{"formula": "ZnO", "sg": "P63mc", "case": "Se on O's site at the prismatic stacking fault on (11-20), with a shift of 1/2[1-101], charge 0", "xc": "r2SCAN", "remark": "not checked against measurements", "segregation energy (on the site nearest the fault plane, negative if bound) [eV]": -0.300}
{"formula": "dissociation of adsorbed CH3O into HCHO* and H* on Si-terminated t-MoSi2(112) (tetragonal)", "xc": "harmonic transition-state theory on r²SCAN+rVV10//rev-vdW-DF2", "remark": "the same calculation in rev-vdW-DF2 missed its lab check on barriers", "log10 of the forward rate constant in s⁻¹ (200 °C)": -5.9, "log10 of the forward rate constant in s⁻¹ (300 °C)": -2.7, "log10 of the forward rate constant in s⁻¹ (400 °C)": -0.4, "log10 of the backward rate constant in s⁻¹ (300 °C, per site at unit coverages)": 0.3}
{"formula": "single Cr atom on free-standing graphene with an O-doped divacancy (4 rim C atoms replaced by O)", "case": "relaxed adsorption geometry", "xc": "r²SCAN+rVV10", "remark": "the spin state depends on the k-mesh", "Hirshfeld moment of Cr [μB]": 4.65, "net spin moment [μB]": 5}
{"formula": "GaAuZr", "sg": "No. 187", "case": "r²SCAN geometry", "xc": "r²SCAN + SOC + Boltzmann transport with a constant mean free path", "remark": "the same calculation in r2SCAN missed its lab check; the mean Hall coefficient's sign depends on the scattering that is assumed", "ordinary weak-field Hall coefficient at 295 K (negative if electron-like) (field along a) [×10⁻¹⁰ m³/C]": -19.8, "ordinary weak-field Hall coefficient at 295 K (negative if electron-like) (field along c) [×10⁻¹⁰ m³/C]": 23.4, "ordinary weak-field Hall coefficient at 295 K (negative if electron-like) (averaged over directions) [×10⁻¹⁰ m³/C]": -5.41}